When W on Sb's site in wurtzite-derived Mg2SbN3 (Cmc21) is calculated with HSE (remark: further charges may be stable), the transition level above valence band (+1/0) is 2.66 eV and the transition level below conduction band (+1/0) is 0.04 eV.
We ran r²SCAN on NaPb2IO6(100) surface (P2_1/c) (top layer half a plane of Na, then O, from the bulk band edges) and found that its ionization potential is 5.08 eV.